crystal & case & method & remark & initial-state Ga 1s core-level shift (CLS) from the mean Ga binding energy in the defect-free film [eV] & initial-state ΔBE(Ga 1s) vs. the same atom without the defect [eV] \\
\hline
amorphous phase of InGaZnO$_{4}$ (270 K/ps quench) & Ga atom (neighbours O at 1.83, 1.83 and 1.84 Å; H at 1.64 Å; nearest metal Zn at 2.93 Å; 1.64 Å from the defect) at an O vacancy holding one H (charge +1; as H on metal; the missing O was bonded to 1 Ga and 3 Zn; nearest metals Ga at 1.8 Å, Zn at 2.1 Å, Zn at 2.3 Å, Zn at 2.8 Å and Zn at 2.9 Å) & r2SCAN & not checked against measurements; a learned potential made the glass; without the cell's charged background, about 0.2 eV higher per unit of positive charge; with the core hole its sign may differ & -0.01 & 0.27 \\